First-principles data

DFT-PBEsol predicts that the band of the antisymmetric C-H stretch of CH3 bonded to Si (6 modes per cell) at the reacting site before the step O-SiMe3* + HfCl4 → O-HfCl3* + SiMe3Cl (earlier: SiMe3(NMe2) binds at O-H and loses NMe2 as HNMe2) on α-cristobalite SiO2(101) with 4.9 single silanols per nm² (1.6 nm² cell) has an average length of the stretching bonds of 1.104 Å.